Simulation summary

compound & system & theory & remark & barrier to hop into a neighbouring Pd vacancy [eV] \\
\hline
magnesium in place of an palladium atom in amorphous Pd$_{80}$Si$_{20}$ & sample mean, one value per site & RPBE on r²SCAN geometries & not checked against measurements; a learned potential made the glass; only 1 site gave a value; sites were chosen for an easy hop of the host's atom & 0.16 \\